Computed values

At the r²SCAN level, RuSi (space group Pm-3m) (under a constant hydrostatic pressure of 4 GPa, in shear on (110) along [001], other stresses relaxed, stress and strain counted from the hydrostatic state) shows a true shear stress (at 1.4% shear strain) of 1.17 GPa, a true shear stress (at 3.5% shear strain) of 3.15 GPa, a true shear stress (at 7% shear strain) of 6.89 GPa and a true shear stress (at 10.5% shear strain) of 10.6 GPa. At the RPBE level, Ni3Al (space group Pm-3m) (L12 structure, in shear on (111) along [11-2], other stresses relaxed) (remark: past the first instability in PBEsol) shows a true shear stress (at 14% shear strain) of 4.04 GPa, a true shear stress (at 15.8% shear strain) of 3.95 GPa and a true shear stress (at 17.5% shear strain) of 3.76 GPa. According to GGA-PBEsol, PtAl2 (space group Fm-3m) (fluorite-type structure, under a constant hydrostatic pressure of 4 GPa, in shear on (001) along [110], other stresses relaxed, stress and strain counted from the hydrostatic state) (remark: past the first instability in r2SCAN) has a true shear stress (at 10.5% shear strain) of 4.59 GPa, a true shear stress (at 14% shear strain) of 5.69 GPa, a true shear stress (at 17.5% shear strain) of 6.28 GPa, a true shear stress (at 21% shear strain) of 6.66 GPa, a true shear stress (at 24.5% shear strain) of 6.97 GPa and a true shear stress (at 26.9% shear strain) of 7.16 GPa. At the r²SCAN level, CdTe (space group F-43m) ((111)[-1-12] shear loading, all other σij = 0) shows a true shear stress (at 1.4% shear strain) of 0.15 GPa, a true shear stress (at 3.5% shear strain) of 0.39 GPa, a true shear stress (at 7% shear strain) of 0.82 GPa, a true shear stress (at 10.5% shear strain) of 1.29 GPa, a true shear stress (at 14% shear strain) of 1.79 GPa and a true shear stress (at 17.5% shear strain) of 2.30 GPa. According to RPBE, TaC (space group Fm-3m) ((111)[11-2] shear loading, all other σij = 0) (remark: past the first instability in r2SCAN) has a true shear stress (at 14% shear strain) of 30.2 GPa, a true shear stress (at 17.5% shear strain) of 35.6 GPa, a true shear stress (at 21% shear strain) of 39.9 GPa, a true shear stress (at 24.5% shear strain) of 42.4 GPa, a true shear stress (at 28% shear strain) of 44.7 GPa and a true shear stress (at 31.5% shear strain) of 46.8 GPa. According to RPBE, BeTe (space group F-43m) ((111)[11-2] shear loading, all other σij = 0) has a true shear stress (at 42% shear strain) of 6.53 GPa, a true shear stress (at 44.2% shear strain) of 6.56 GPa, a true shear stress (at 45.5% shear strain) of 6.57 GPa and a true shear stress (at 46.4% shear strain) of 6.53 GPa. At the r²SCAN level, WC (space group P-6m2) (WC-type, (0001)[1-100] shear under a constant hydrostatic pressure of 4 GPa, other stress components relaxed, stress and strain relative to the hydrostatic state) shows a true shear stress (at 1.4% shear strain) of 4.58 GPa, a true shear stress (at 3.5% shear strain) of 11.4 GPa, a true shear stress (at 7% shear strain) of 22.1 GPa, a true shear stress (at 10.5% shear strain) of 31.2 GPa, a true shear stress (at 12.2% shear strain) of 34.7 GPa and a true shear stress (at 14% shear strain) of 37.1 GPa. At the RPBE level, ZrN (space group Fm-3m) (in shear on (111) along [-1-12], other stresses relaxed) (remark: past the first instability in r2SCAN) shows a true shear stress (at 21% shear strain) of 22.7 GPa, a true shear stress (at 24.5% shear strain) of 22.4 GPa and a true shear stress (at 28% shear strain) of 20.9 GPa. According to RPBE, Rh2Si (space group Pnma) (Co2Si-type phase, lattice parameters b < a < c, shear deformation in the (010)[100] system with relaxation of the other stresses) has a true shear stress (at 15.8% shear strain) of 11.9 GPa and a true shear stress (at 17.5% shear strain) of 11.4 GPa. According to GGA-PBEsol, TiSi2 (space group Cmcm) (C49 structure, axes a < c < b, shear on (010) along [001], all other stresses relaxed) has a true shear stress (at 1.4% shear strain) of 1.84 GPa, a true shear stress (at 3.5% shear strain) of 4.55 GPa, a true shear stress (at 7% shear strain) of 8.86 GPa, a true shear stress (at 10.5% shear strain) of 12.6 GPa, a true shear stress (at 14% shear strain) of 15.2 GPa and a true shear stress (at 17.5% shear strain) of 16.7 GPa. According to r²SCAN, AlTi2C (space group P63/mmc) (Mₙ₊₁AXₙ structure, (0001) plane sheared along [2-1-10], remaining stresses relaxed to zero) has a true shear stress (at 1.4% shear strain) of 1.66 GPa, a true shear stress (at 3.5% shear strain) of 4.08 GPa, a true shear stress (at 7% shear strain) of 7.63 GPa, a true shear stress (at 10.5% shear strain) of 10.2 GPa, a true shear stress (at 12.2% shear strain) of 11.0 GPa and a true shear stress (at 14% shear strain) of 11.3 GPa.